First-principles data

Crystal  Space group  Functional  Result
RuPt$_{5}$  P4/mmm  r²SCAN  n(Ru 4d) per atom summed over filled states 7.1; centroid of the occupied Ru 4d PDOS (E$_{F}$ = 0) -3.17 eV; n(Pt 5d) per atom summed over filled states 8.9; centroid of the occupied Pt 5d PDOS (E$_{F}$ = 0) -3.58 eV
Mg$_{2}$NbN$_{3}$  Cmc2$_{1}$  r²SCAN  principal component of the electric field gradient at the magnesium site -0.85 ×10²¹ V/m²; (V$_{xx}$ − V$_{yy}$)/V$_{zz}$ at the Mg site 0.80; magnitude of e²qQ/h at the Mg site 4.07 MHz; highest zero-field quadrupole resonance frequency of the Mg nuclei 1.11 MHz; principal component of the electric field gradient at the niobium site 6.06 ×10²¹ V/m²; (V$_{xx}$ − V$_{yy}$)/V$_{zz}$ at the Nb site 0.71
Zr4Nb2Ge3C3  C2/c  r²SCAN  volume 15.7 Å^3/atom
C$_{5}$H$_{6}$Br$_{2}$N$_{2}$  Cmce  r2SCAN+rVV10  G 4.7 GPa; Young modulus 12.7 GPa; ν 0.36; ρ 2.26 g/cm3; bulk modulus B 13.3 GPa; universal anisotropy index (5G_V/G$_{R}$ + K$_{V}$/K$_{R}$ − 6) 17
WPdPt$_{4}$  Pmmm  r²SCAN  Fermi-level DOS projected onto W 5d orbitals (per eV per W atom) 0.68; Fermi-level DOS projected onto Pd 4d orbitals (per eV per Pd atom) 0.93; Fermi-level DOS projected onto Pt 5d orbitals (per eV per Pt atom) 0.57
WAlSi  P3$_{2}$12  r²SCAN  R(450 nm) 40 %; R(550 nm) 43 %; R(633 nm) 44 %; R(650 nm) 44 %
TaNb$_{12}$Pt$_{3}$  Pmmm  r²SCAN  CIE 1976 lightness 85; CIE a* 0.00; CIE b* 1; chroma in the CIE L*a*b* colour space 1
Au$_{3}$Ge$_{2}$Bi$_{2}$  C2/m  r2SCAN+rVV10  avg. Bader charge (Au) -0.61 e; avg. Bader charge (Ge) 0.44 e; avg. Bader charge (Bi) 0.47 e